When the reaction GeH3CH3(g) → GeH2CH3* + H* (dissociative adsorption) at the two atoms of one dimer (bare Si and bare Si) on otherwise Cl-covered Si(001)-2×1 (2.36 nm² cell) is calculated with transition-state theory on r2SCAN+rVV10 (remark: this method missed its lab check on barriers), the log10 of the rate of crossing the barrier in s⁻¹ (from the gas at 1 Torr, per free site, 600 °C) is 4.4, the log10 of the rate of crossing the barrier in s⁻¹ (from the gas at 1 Torr, per free site, 800 °C) is 4.0, the log10 of the rate of crossing the barrier in s⁻¹ (from the gas at 1 Torr, per free site, 1000 °C) is 3.7, the log10 of the rate constant of crossing the barrier in s⁻¹ (from the adsorbed state, 400 °C) is 10.7, the log10 of the rate constant of crossing the barrier in s⁻¹ (from the adsorbed state, 600 °C) is 11.2 and the log10 of the rate constant of crossing the barrier in s⁻¹ (from the adsorbed state, 800 °C) is 11.5.
We ran transition-state theory on HSE06-D3(BJ)//r2SCAN+rVV10 on the etch step (*O)Si(CH3)3 + HCl(g) → *OH + SiCl(CH3)3(g) (HCl breaking the last Si-O back bond) on α-cristobalite SiO2(101) slab terminated by 4.9 single Si–OH groups per nm² of surface (lateral cell size: 1.63 nm²) (remark: r2SCAN+rVV10 missed its lab check on barriers) and found that its log10 of the rate of crossing the barrier in s⁻¹ (from the gas at 1 Torr, per free site, 25 °C) is -15.7, its log10 of the rate of crossing the barrier in s⁻¹ (from the gas at 1 Torr, per free site, 250 °C) is -8.1, its log10 of the rate of crossing the barrier in s⁻¹ (from the gas at 1 Torr, per free site, 600 °C) is -4.0, its log10 of the rate constant of crossing the barrier in s⁻¹ (from the adsorbed state, 25 °C) is -8.6 and its log10 of the rate constant of crossing the barrier in s⁻¹ (from the adsorbed state, 250 °C) is 0.6.